DFT results

LuCr4Al8 (space group I4/mmm) by r2SCAN → theoretical band gap 0.00 eV
Na3Sc2RhO6 (space group C2/m, No. 12) by HSE06 → theoretical band gap 3.98 eV
La6NiAu2N (space group P21/c, No. 14) by r2SCAN → theoretical band gap 0.00 eV
Sc2Mo3O12 (space group Pbcn, No. 60) by HSE06 → theoretical band gap 5.15 eV
Ac2Au4ZnSi3 (space group P-4m2, No. 115) by r2SCAN → theoretical band gap 0.00 eV
RbAl2F7 (space group P2/m, No. 10) by HSE06 → theoretical band gap 9.22 eV
Ag3CrF7 (space group Cm, No. 8) by HSE06 → theoretical band gap 0.85 eV
Ac2NTeF (space group I-4m2, No. 119) by HSE06 → theoretical band gap 2.35 eV